First-principles data

Formula & Theory & Remark & Result \\
\hline
Co3Ca on a-HfO2 & r²SCAN & a learned potential made the glass & vacuum WF of the gate electrode with the dielectric removed 2.843 eV; rigid work of separation 2.517 J/m^2 \\
largely disordered Lu3Ru on a-HfO2 & r²SCAN & a learned potential made the glass & vacuum WF of the gate electrode with the dielectric removed 3.071 eV; rigid work of separation 4.253 J/m^2 \\
Pb3Zn on a-HfO2 & r²SCAN & a learned potential made the glass & vacuum WF of the gate electrode with the dielectric removed 3.827 eV; rigid work of separation 0.269 J/m^2 \\
Zn3W on a-ZrO2 & r²SCAN & a learned potential made the glass & vacuum WF of the gate electrode with the dielectric removed 4.116 eV; rigid work of separation 1.017 J/m^2 \\
crystalline Ir3Cu on a-HfSiO4, with 7 O/nm² at the interface & r²SCAN & a learned potential made the glass & vacuum WF of the gate electrode with the dielectric removed 6.126 eV; rigid work of separation 0.773 J/m^2 \\
crystalline AgAl on amorphous Al2O3 with 2 O/nm² between them & r²SCAN & a learned potential made the glass & vacuum WF of the gate electrode with the dielectric removed 4.609 eV; rigid work of separation 2.014 J/m^2 \\
HfPt on a-Al2O3 & r²SCAN & a learned potential made the glass & vacuum WF of the gate electrode with the dielectric removed 3.692 eV; rigid work of separation 3.289 J/m^2 \\
largely disordered AlZn on amorphous Al2O3 with 4.5 O/nm² between them & r²SCAN & a learned potential made the glass & vacuum WF of the gate electrode with the dielectric removed 4.767 eV \\
crystalline Hf on a-ZrO2, with 7 O/nm² at the interface & r²SCAN & a learned potential made the glass & vacuum WF of the gate electrode with the dielectric removed 3.914 eV; rigid work of separation 3.596 J/m^2 \\
largely disordered PbW on a-HfO2, with 7 O/nm² at the interface & r²SCAN & a learned potential made the glass & vacuum WF of the gate electrode with the dielectric removed 4.596 eV \\
largely disordered Ca3Nb on a-HfO2, with 7 O/nm² at the interface & r²SCAN & a learned potential made the glass & vacuum WF of the gate electrode with the dielectric removed 3.020 eV \\
crystalline TiAlC2 on a-ZrO2 & r²SCAN & a learned potential made the glass & vacuum WF of the gate electrode with the dielectric removed 4.244 eV; rigid work of separation 3.578 J/m^2 \\